Ba2CaS3 [P-3m1] by WC → G_Hill 28.78 GPa, modulus of elasticity (Hill average) 72.51 GPa, elastic stiffness coefficient c11 83.29 GPa, elastic stiffness coefficient c12 29.12 GPa, elastic stiffness coefficient c13 36.36 GPa
Cu2 O4 Sc1 [I4_1/a, no. 88] by SevenNet-l3i5 (machine-learned potential) → G_Hill 48.72 GPa, modulus of elasticity (Hill average) 133.8 GPa, elastic stiffness coefficient c11 248.6 GPa, elastic stiffness coefficient c12 130.6 GPa, elastic stiffness coefficient c13 124.0 GPa, elastic stiffness coefficient c33 336.1 GPa
Mn4 Pd5 [I4/mmm, no. 139] by PET-OMat-S (machine-learned potential) (remark: not the ground state) → G_Hill 46.01 GPa, modulus of elasticity (Hill average) 121.7 GPa, elastic stiffness coefficient c11 164.3 GPa, elastic stiffness coefficient c12 74.26 GPa, elastic stiffness coefficient c13 101.7 GPa, elastic stiffness coefficient c33 146.5 GPa
Co6Mn5Fe [C2/m] by MACE-MPA-0 (machine-learned potential) → G_Hill 84.18 GPa, modulus of elasticity (Hill average) 192.0 GPa, Poisson's ratio (Hill) 0.140, v_L (polycrystal) 4.837 km s⁻¹, speed of sound (shear waves, polycrystal) 3.129 km s⁻¹, elastic Debye temperature θ_D 459.5 K
Co1 Ge1 Mo1 [Pnma, no. 62] by SevenNet-l3i5 (machine-learned potential) → G_Hill 55.18 GPa, modulus of elasticity (Hill average) 152.1 GPa, Poisson's ratio (Hill) 0.378, v_L (polycrystal) 5.497 km s⁻¹, speed of sound (shear waves, polycrystal) 2.432 km s⁻¹, elastic Debye temperature θ_D 343.2 K
C2 In1 Mg1 Ta4 [P-6m2, no. 187] by PET-OMat-S (machine-learned potential) → G_Hill 87.82 GPa, modulus of elasticity (Hill average) 217.8 GPa, elastic stiffness coefficient c11 276.5 GPa, elastic stiffness coefficient c12 86.97 GPa, elastic stiffness coefficient c13 72.60 GPa, elastic stiffness coefficient c33 243.6 GPa
Ge4 Pt1 [P3_121, no. 152] by SevenNet-0 (machine-learned potential) → G_Hill 14.69 GPa, modulus of elasticity (Hill average) 41.65 GPa, elastic stiffness coefficient c11 99.66 GPa, elastic stiffness coefficient c12 73.28 GPa, elastic stiffness coefficient c13 77.23 GPa, elastic stiffness coefficient c33 107.3 GPa
Cr1 Mo1 O6 [P4/mmm, no. 123] by SevenNet-l3i5 (machine-learned potential) → G_Hill 73.71 GPa, modulus of elasticity (Hill average) 190.8 GPa, elastic stiffness coefficient c11 411.2 GPa, elastic stiffness coefficient c12 36.71 GPa, elastic stiffness coefficient c13 22.54 GPa, elastic stiffness coefficient c33 406.1 GPa